First-principles data

sapphire (Al2O3), substitutional Ag on the Al site, charge +1, spin 1/2, about C1 symmetry, nucleus: O with 3 Al at 1.87 to 1.99 Å and 1 Ag at 1.97 Å, 1.97 Å from the atom with the most spin, mean of 2 alike by HSE06 → ¹⁷O principal hyperfine coupling constant (smallest in magnitude) -6.49 MHz, ¹⁷O A-tensor eigenvalue of intermediate magnitude -6.58 MHz, oxygen-17 hyperfine interaction tensor eigenvalue farthest from zero -32.4 MHz, core-polarization contribution to the ¹⁷O isotropic hyperfine coupling constant 6.59 MHz